When a Zn atom (bonded to 3 O; to 4 O without the defect; 1.74 Å from the defect) at an O vacancy (charge 0; the missing O was bonded to 2 In and 1 Zn; nearest metals Zn at 1.7 Å, In at 1.8 Å, In at 2.3 Å, Ga at 3.2 Å and Ga at 3.2 Å) in amorphous InGaZnO4 generated with a cooling rate of 270 K/ps is calculated with HSE06 on r²SCAN geometries (remark: such values missed their lab check; a learned potential made the glass), the C_Q(⁶⁷Zn) is 12.9 MHz.